Compound	Space group	Theory	Remark	Result
orthorhombic bismuth titanium oxide (Bi3TiO7)	C2221, No. 20	r2SCAN meta-GGA	-	magnetic moment 0.03 μB per atom
orthorhombic strontium calcium tungsten nitride (SrCa2WN4)	Pmn21, No. 31	r2SCAN meta-GGA	-	highest polar longitudinal frequency 894 cm-1
tetragonal InCuSiSe4	I-4, No. 82	r2SCAN+rVV10 and r2SCAN	-	electron Frohlich coupling 0.378; electron polaron binding 9.4 meV; electron polaron mass 0.21 m_e; hole Frohlich coupling 0.705; hole polaron binding 18 meV; hole polaron mass 0.92 m_e
α-GaPO4	-	r2SCAN meta-GGA	signs depend on the cell's orientation	electrons' part of the Pockels coefficient (r11) -0.56 pm/V; electrons' part of the Pockels coefficient (r41) 0.00 pm/V